First-principles data

According to HSE06, NaP2 [C2/m] has a theoretical minimum direct band gap of 1.98 eV.

At the r2SCAN level, a (011)-oriented Y3GeO7 surface [C2221] shows a VBM depth below vacuum of 6.11 eV.

At the r2SCAN level, HoMnAl [Imma] shows a mean atomic volume of 19.7 Å³ per atom.

At the r2SCAN level, ScCo [Pm-3m] shows a shear modulus of elasticity of 66 GPa and an elastic modulus (E) of 163 GPa.

According to HSE06, LaZrTa3O11 [C2] has a theoretical minimum direct band gap of 5.07 eV.

At the r2SCAN level, a (01-15)-oriented delafossite silver indium oxide surface shows a surface energy γ of 1.01 J m⁻².

According to r2SCAN+rVV10, As2TeS2 [R-3m] has a mean atomic volume of 22.9 Å³ per atom.

According to r2SCAN+rVV10, MgSn2As2 [R-3m] has a mean atomic volume of 23.7 Å³ per atom.

According to HSE06, Rb2OsO2F4 [I4/mmm] has a theoretical minimum direct band gap of 3.11 eV.

At the r2SCAN level, Re2N [P-31m] shows a mean atomic volume of 11.8 Å³ per atom.

At the r2SCAN+rVV10 level, K2AgRhCl6 [P-3m1] shows a formation energy of -1.42 eV/atom.

According to r2SCAN, La3Pd7Ge4 [C2/m] has a theoretical E_gap of 0.00 eV.

According to r2SCAN, BaAuZn [P63/mmc] has a formation energy of -0.59 eV/atom.

At the perturbation theory (r2SCAN) level, ordered MgTe0.75Se0.25 [P-4m2] shows an electronic relative permittivity ε_el provided to AMSET of 4.8.

At the r2SCAN+rVV10 level, Bi2Sb2Te3Se3 [R3m] shows a theoretical E_gap of 0.40 eV.

According to r2SCAN+rVV10, ordered AgInTe1.5Se0.5 [C2] has a B_0 of 46 GPa.